First-principles data

## a-SiC:H (42 at.% H, Si40C44H60), reaction Si-CH3 + CH3OH → Si-OCH3 + CH4 of one molecule with one Si-CH3 bond, at one 1.89 Å Si–C bond chosen for a low-energy product, with the attacked Si bonded to 4 C and the leaving C bonded to 3 H and 1 Si at 104°, 109° and 122° to the bond
PBE0-D3(BJ) on r2SCAN+rVV10 geometries results
remark: the same calculation in r2SCAN+rVV10 missed its lab check on reaction energies; the glass is a bond-switching model
reaction energy ΔE (from the isolated molecule and bare glass, byproduct released as gas, negative if favorable): -1.35 eV

## Si3H8(a) → SiH3SiH2(a) + SiH3(a) on Si-terminated CoSi2(111) with 3.6 adsorbed CO per nm², periodic surface cell of 1.12 square nanometres
RPBE//rev-vdW-DF2 results
remark: an adsorbed state may be short-lived
reverse activation energy relative to the separately adsorbed products: 1.76 eV

## Pd_2 cluster on the clean RuO2(110) surface, best structure from the search, no reaction with the substrate
r2SCAN+rVV10 results
remark: this method missed its lab check; the slab's magnetism may be an artefact; this method wrongly makes the bulk metal magnetic
excess energy per atom relative to the bulk metal: 1.53 eV

## fluorinated MgO(111), with 13.1 F per nm², reaction Mg(CH3)* + F* + Al(CH3)3(g) → Mg(CH3)2* + AlF(CH3)2(g) at a top Mg atom (originally bonded to 3 O and 3 F), in-plane supercell area: 1.22 nm2
rev-vdW-DF2//r2SCAN+rVV10 results
remark: not checked against measurements
energy change on ligand uptake: 1.11 eV

## gaseous YCl2(NEt2), name: dichloro(diethylamido)yttrium
G0W0@ωB97X-D3(BJ)//ωB97X-D3(BJ) results
remark: not checked against measurements
binding energy of occupied level 13, counted from the highest, with levels of like energy grouped: 16.2 eV
binding energy of occupied level 14, counted from the highest, with levels of like energy grouped: 16.7 eV
binding energy of occupied level 15, counted from the highest, with levels of like energy grouped: 16.7 eV
binding energy of occupied level 16, counted from the highest, with levels of like energy grouped: 19.5 eV
binding energy of occupied level 17, counted from the highest, with levels of like energy grouped: 21.1 eV
binding energy of occupied level 18, counted from the highest, with levels of like energy grouped: 23.3 eV

## amorphous In-Ga-Zn oxide (In:Ga:Zn = 1:4:1), H on metal at an O vacancy holding one H (charge -1; with two electrons trapped on metals)
HSE06 on r2SCAN geometries results
remark: such values missed their lab check, which had only other elements; a learned potential made the glass; some sites may ionize in a larger cell; some sites include a lasting rearrangement of the glass; most sites are probably less stable than at charge +1
²H nuclear quadrupole coupling constant C_Q (mean absolute value, 26 sites): 0.072 MHz
magnitude of the ²H NQCC C_Q, lowest of 26 sites: 0.038 MHz
unsigned quadrupolar coupling C_Q of the ²H nucleus, greatest value among 26 sites: 0.108 MHz
standard deviation (1σ) of the magnitude of the ²H quadrupolar coupling constant C_Q over 26 sites: 0.018 MHz
mean magnitude of the nuclear quadrupole coupling constant C_Q of ²H over the 8 sites bonded to 1 Ga: 0.079 MHz
mean magnitude of the nuclear quadrupole coupling constant C_Q of ²H over the 7 sites bonded to 2 Ga: 0.078 MHz

## clean (111) surface of Cu2O, surface Cu atom (bonded to 2 O; 0.6 Å below the adsorbate-free surface's top heavy atom) beside reacted 1,3-dimethylimidazol-2-ylidene (turned into C5H8N2O (with O from the slab, with no bond to the surface)), surface coverage 0.81 nm⁻²
PBEsol ΔSCF on r2SCAN+rVV10 geometries results
remark: its lab check passed, but had no case like this; another termination may be more stable; the surface is metastable, as it has a lower form; includes a rearrangement of the slab; other products may be lower; less sure for a transition metal in a compound
Cu 2p3/2 BE shift from the substrate signal: 0.17 eV

## amorphous HfO2 with a surface OH density of 6.7 nm⁻², surface Hf atom (bonded to 6 O, and to I of the adsorbate; 3.2 Å below the adsorbate-free surface's top heavy atom) beside reacted SiI4 (split into I3Si (on O) and I (on Hf)), surface coverage 0.84 nm⁻²
r2SCAN ΔSCF on r2SCAN+rVV10 geometries results
remark: its lab check passed, but had no case like this; one small patch, and a learned potential made the glass; its calibration, in a metal, may not carry over; other products may be lower; less sure for a transition metal in a compound
Hf 4f7/2 binding energy (referenced to the vacuum level of the adsorbate-free surface, calibrated to one measured line): 20.84 eV

## initially bare W(110), then modified (added H: 3.5 per nm²), recoil ejection of W from the surface, kick along the outward normal to the W atom, which has 10 W-W and 1 W-H bonds to the surface and lies 1.06 Å below the highest atom, 0.85 nm² cell at 0 K, one trajectory after a recoil of 11.21 eV
r2SCAN molecular dynamics results
net upward shift of the tungsten atom 162.07 fs into the trajectory: 3.51 Å
net upward shift of the tungsten atom 209.6 fs into the trajectory: 4.01 Å
net upward shift of the tungsten atom 264.87 fs into the trajectory: 4.51 Å

## α-quartz SiO2(0001) (bare, siloxane-bridged surface, no silanols), etch step (*O)SiF3 + HF(g) → *OH + SiF4(g) (HF breaking the last Si-O back bond; once the site has reacted with 3 HF), lateral cell size: 1.44 nm²
HSE06-D3(BJ)//r2SCAN+rVV10 results
remark: one edge is a state of the slab's back
slab LUMO energy vs. vacuum after reaction, with any gas-phase product removed: -1.90 eV

## amorphous gallium-zinc oxide (5:1 Ga:Zn), O atom (bonded to 3 Ga; to 3 Ga and 1 Zn without the defect; 3.48 Å from the defect) at interstitial H (charge -1; as a hydroxyl; nearest metals Zn at 2.2 Å, Ga at 2.6 Å, Ga at 2.7 Å, Ga at 2.8 Å and Ga at 2.9 Å)
r2SCAN results
remark: not checked against measurements; a learned potential made the glass; metals trap two of the electrons; includes a lasting rearrangement of the glass; without the cell's charged background, about 0.2 eV higher per unit of positive charge; with the core hole its sign may differ
initial-state O 1s core-level shift (CLS) from the mean O binding energy in the defect-free film: -0.91 eV
O 1s BE shift (initial state only, same atom, defective minus pristine): -0.58 eV

## RuCl4(ads) → RuCl3(ads) + Cl(ads) on Al-terminated RuAl(100), CH3-precovered at 6.5 nm⁻², periodic surface cell of 1.07 square nanometres
harmonic transition-state theory on optB88-vdW//rev-vdW-DF2 results
remark: the same calculation in rev-vdW-DF2 missed its lab check on clean surfaces' barriers; the layer rearranges into a higher form than its reference, and a lower one may exist; may be too fast, as any rise to the separated fragments isn't counted
log10 k_fwd (s⁻¹) at 200 °C: 10.0
log10 k_fwd (s⁻¹) at 300 °C: 10.5
log10 k_fwd (s⁻¹) at 400 °C: 10.9
log10(reaction probability per collision from the gas) at 300 °C, site blocking by the layer ignored: 0.0

## CH2CCH2(a) → CH2CCH(a) + H(a) on the Co(0001) facet
r2SCAN+rVV10//rev-vdW-DF2 results
remark: the same calculation in rev-vdW-DF2 missed its lab check; the saddle is mainly another motion than the bond's breaking
transition-state level on the energy profile, with the gas-phase reactant as zero: -1.64 eV

## BH2 adsorbed on the (10-15) surface of Ru precovered with 2.4 Me-amd per nm², 1.69 nm² cell, Me-amd: N,N'-dimethylacetamidinate
rev-vdW-DF2 results
net Bader charge of the adsorbate: -0.34 e
ΔΦ_ads: -0.06 eV
highest adsorbate normal-mode frequency (harmonic approximation): 1671 cm^-1

## bare anatase-phase TiO2 (101) substrate, surface Ti atom (bonded to 5 O, and to I of the adsorbate; 0.8 Å below the adsorbate-free surface's top heavy atom; one of 2 alike) beside intact adsorbed SiH2I2, surface coverage 0.86 nm⁻²
HSE06 ΔSCF on r2SCAN+rVV10 geometries results
remark: its lab check passed, but had no case like this; its calibration, in a metal, may not carry over; at best metastable, as a reacted form is lower; less sure for a transition metal in a compound
Ti 2p3/2 binding energy (referenced to the vacuum level of the adsorbate-free surface, calibrated to one measured line): 463.49 eV

## N replacing O near the interface of an amorphous Al2O3 layer on amorphous InGaZn4O7, a-InGaZn4O7 side, 1.0 Å from interface 1, local coordination 1 Al + 2 Ga + 1 Zn
r2SCAN results
remark: one site in one model; shallow levels aren't counted; includes a wider rearrangement of the stack
stable charge state q at EF = EV (amorphous InGaZn4O7): 3 e
stable charge q with the Fermi energy at the amorphous InGaZn4O7 conduction-band edge: -1 e